- ordered In0.375Ga0.375Al0.25N in R3m, #160: DFT (r2SCAN) density 5.901 g/cm³, mean distance to the nearest neighbour 1.964 Å, lattice constant a 3.282 Å, lattice constant c 65.12 Å, mean distance from the N site to its 4 nearest neighbours 2.022 Å
- ordered ZnSe0.5S0.5 in Cm, #8: DFT (r2SCAN) density 4.754 g/cm³, mean distance to the nearest neighbour 2.364 Å, lattice constant a 6.760 Å, lattice constant b 11.70 Å, lattice constant c 6.405 Å, β of the conventional cell 90.00 °
- Ga3BAsBi3 in Cm, #8: DFT (r2SCAN) density 7.239 g/cm³, mean distance to the nearest neighbour 2.372 Å, lattice constant a 8.426 Å, lattice constant b 8.484 Å, lattice constant c 7.220 Å, β of the conventional cell 125.0 °
- Mg3Pt2AuGa3 in P-62m, #189: DFT (r2SCAN) density 9.262 g/cm³, mean distance to the nearest neighbour 2.640 Å, mean distance from the Au site to its 9 nearest neighbours 2.708 Å
- K3Au2Br in P4/mmm, #123: DFT (r2SCAN) density 5.301 g/cm³, mean distance to the nearest neighbour 3.399 Å, lattice constant a 3.945 Å, lattice constant c 11.90 Å, mean distance from the K site to its 8 nearest neighbours 3.423 Å
- WHf3Te8 in P-6m2, #187: r²SCAN+rVV10 density 8.152 g/cm³, mean distance to the nearest neighbour 2.853 Å, lattice constant a 3.812 Å, lattice constant c 28.17 Å, mean distance from the Te site to its 3 nearest neighbours 2.853 Å
- ordered In0.75Ga0.25Bi in I-42m, #121: DFT (r2SCAN) density 7.045 g/cm³, mean distance to the nearest neighbour 2.823 Å, lattice constant a 6.656 Å, lattice constant c 13.30 Å, mean distance from the Bi site to its 4 nearest neighbours 2.883 Å
- KSiH3 in P21/m: DFT (r2SCAN) density 1.454 g/cm³, mean distance to the nearest neighbour 1.793 Å, lattice constant a 4.755 Å, lattice constant b 5.263 Å, lattice constant c 6.809 Å, β of the conventional cell 109.8 °
- Hf4VMo3Ga4 in I-42m, #121: DFT (r2SCAN) density 10.74 g/cm³, mean distance to the nearest neighbour 2.675 Å, lattice constant a 5.280 Å, lattice constant c 14.78 Å, mean distance from V to its 8 nearest neighbours 2.642 Å, mean distance from Mo to its 8 nearest neighbours 2.660 Å
- Nb3Mo5 in Fmmm, #69: DFT (r2SCAN) density 9.613 g/cm³, mean distance to the nearest neighbour 2.762 Å, lattice constant a 6.401 Å, lattice constant b 9.007 Å, lattice constant c 9.091 Å, mean distance from the Nb site to its 8 nearest neighbours 2.771 Å
- SrPtSeO6 in P312, #149: DFT (r2SCAN) density 6.351 g/cm³, mean distance to the nearest neighbour 1.917 Å, lattice constant a 5.065 Å, lattice constant c 5.387 Å, mean distance from the Se site to its 6 nearest neighbours 1.821 Å
- Hf3InN in Pm-3m: DFT (r2SCAN) density 12.49 g/cm³, mean distance to the nearest neighbour 2.411 Å, lattice constant a 4.453 Å, mean distance from the Hf site to its 2 nearest neighbours 2.226 Å